First-principles data

Within GGA-PBEsol, Al₄CuPt (space group No. 12) is found to have a density of states within about 0.4 eV of the Fermi level of 0.342 states/eV per atom, a shear modulus (Hill average) of 48.40 GPa, a Young's modulus (Hill average) of 127.8 GPa, a Poisson's ratio (Hill average) of 0.320, a longitudinal speed of sound in a polycrystal of 5.442 km/s and a transverse speed of sound in a polycrystal of 2.799 km/s.